formula	case	functional	remark	infrared intensity per cell, sum of the two in-plane polarizations [km/mol]
(101)-oriented alpha-cristobalite SiO2 with 4.9 Q3 Si-OH surface sites per nm²	band of the C-C stretch of CH bonded to two C and Ru (mixed with the bend of CH bonded to two C and Ru; the higher in wavenumber of 2 such; 2 modes per cell) at the reacting site before the step O-Ru(C5H5)* + H2O → O-Ru(OH)* + CpH (earlier: RuCp2 binds at O-H and loses Cp as CpH), 1.6 nm² cell	DFT (PBEsol)	not checked against measurements; rough, from few k-points	2.5